Calculated properties

ferroelectric orthorhombic hafnia, Al–N complex ($\mathrm{Al_{Hf}}$–$\mathrm{N_{O}}$), charge -1, spin 1/2, on the O site with 3 Hf at a mean 2.10 Å, about C1 symmetry, nucleus: O with 3 Hf at 2.02 to 2.10 Å, 2.9 Å from the atom with the most spin
functional: HSE06
remark: the electron may be partly the host's own
isotropic ¹⁷O HFCC: -7.25 MHz
¹⁷O dipolar hyperfine coupling T (A∥ = a$_{iso}$ + 2T): -2.72 MHz
N↑ − N↓ in the atom's Voronoi cell: 0.016 electrons
s-projected spin magnetization within the atom's PAW sphere: 0.001 electrons
atomic p spin population ρ$_p$ (PAW sphere): 0.012 electrons